First-principles data

Within r2SCAN meta-GGA, Sc₃Si₅(031) surface (space group Fdd2) (top layer half a layer of Si, then 2 Si) is found to have a mean surface excess energy per unit area of 1.13 J/m^2 and a mean surface stress (fxx + fyy)/2 (tension positive) of 1.0 N/m.